crystal; symmetry; case; functional; remark; result
TiSi2; Fddd; B_i, p(B2H6) = p(H2) = 1 bar, assuming no compound formation; r2SCAN+rVV10 on rescaled r2SCAN geometries; "not checked against measurements; beyond the dilute limit, so only a formal value"; "base-10 logarithm of the solid solubility of boron at 100 °C in atoms per matrix atom -1.1; base-10 logarithm of the solid solubility of boron at 400 °C in atoms per matrix atom 1.6; base-10 logarithm of the solid solubility of boron at 800 °C in atoms per matrix atom 3.0"
Ir; Fm-3m; B_i, p(B2H6) = p(H2) = 1 bar, assuming no compound formation; r2SCAN; "this method missed its lab check on heats of solution; beyond the dilute limit, so only a formal value"; "base-10 logarithm of the solid solubility of boron at 400 °C in atoms per matrix atom -1.6; base-10 logarithm of the solid solubility of boron at 800 °C in atoms per matrix atom 1.0"
NiAl; Pm-3m; interstitial B, under 1 bar each of B2H6 and H2, if no compound forms; r2SCAN; not checked against measurements; "base-10 logarithm of the solid solubility of boron at 100 °C in atoms per matrix atom -33.6; base-10 logarithm of the solid solubility of boron at 400 °C in atoms per matrix atom -16.3; base-10 logarithm of the solid solubility of boron at 800 °C in atoms per matrix atom -8.2"
TiAl3; I4/mmm; interstitial B, under 1 bar each of B2H6 and H2, if no compound forms; r2SCAN; "not checked against measurements; beyond the dilute limit, so only a formal value"; "base-10 logarithm of the solid solubility of boron at 400 °C in atoms per matrix atom -1.3; base-10 logarithm of the solid solubility of boron at 800 °C in atoms per matrix atom 1.3"
Co; P63/mmc; B trapped at a vacancy, ferromagnetic, vacancies in equilibrium, under 1 bar each of B2H6 and H2, if no compound forms; r2SCAN on rescaled RPBE geometries; "not checked against measurements; this functional tends to overestimate metals' moments"; base-10 logarithm of the solid solubility of boron at 100 °C in atoms per matrix atom -4.4
TiSi; Pnma; B_i, p(B2H6) = p(H2) = 1 bar, assuming no compound formation; PBEsol on rescaled r2SCAN geometries; not checked against measurements; "base-10 logarithm of the solid solubility of boron at 100 °C in atoms per matrix atom -10.9; base-10 logarithm of the solid solubility of boron at 400 °C in atoms per matrix atom -3.9"